At the HSE06 hybrid DFT level, HgMg2Se4Zn in R3m (at the lattice parameters of Mg2HgZnS4) shows a calculated smallest direct gap of 1.938 eV.